tetragonal PbTiO3 [P4mm], +2% biaxial strain in the (110) plane | G0W0+BSE | binding energy of the lowest Q = 0 exciton 0.343 eV | n_BSE(589 nm) 2.384 [lab value: unstrained PbTiO3 (tetragonal, P4mm): refractive index 2.75 (at 589 nm)]